DFT results

Compound  Symmetry  Method  Result
monoclinic La$_2$AlCrS$_6$  P2$_1$/c  r2SCAN  electrons per atom (filled shells, S 3p) 4.7; band centre from the valence band top (filled shells, S 3p) -2.27 eV
tetragonal Pd$_4$CuAs$_2$  P4/mmm  r2SCAN  electrons per atom (filled shells, Pd 4d) 9.2; band centre from the Fermi level (filled shells, Pd 4d) -3.25 eV; electrons per atom (filled shells, Cu 3d) 9.8; band centre from the Fermi level (filled shells, Cu 3d) -2.64 eV; electrons per atom (filled shells, As 4s) 1.7; band centre from the Fermi level (filled shells, As 4s) -11.69 eV
monoclinic Cs$_3$Mg$_2$PaS$_6$  C2/m  r2SCAN+rVV10  electrons per atom (filled shells, Cs 5p) 5.9; band centre from the valence band top (filled shells, Cs 5p) -8.05 eV; electrons per atom (filled shells, Pa 6d) 2.7; electrons per atom (filled shells, Pa 5f) 1.7; band centre from the valence band top (filled shells, Pa 5f) -0.72 eV; electrons per atom (filled shells, S 3p) 5.0
C26H32Cl2N4NiO2  P-1  r2SCAN+rVV10  electrons per atom (filled shells, C 2p) 2.8; band centre from the valence band top (filled shells, C 2p) -5.25 eV; electrons per atom (filled shells, O 2p) 5.0; band centre from the valence band top (filled shells, O 2p) -5.46 eV; electrons per atom (filled shells, Cl 3p) 5.7; band centre from the valence band top (filled shells, Cl 3p) -2.23 eV